Calculated properties

Crystal & System & Method & Length of the breaking O-H bond in the transition state [Å] & Modulus of the imaginary harmonic frequency of the transition structure on a rigid slab [1/cm] & q_ads(TS), net Bader charge [e] & ΔZPE‡ (forward) [eV] \\
\hline
HCOOH(ads) → HCOO(ads) + H(ads) on Mo(321) at a C6H6 precoverage of 1.2 nm⁻² & cell cross-section 1.67 nm^2 & rev-vdW-DF2 & 1.20 & 1135 & -1.22 & -0.18 \\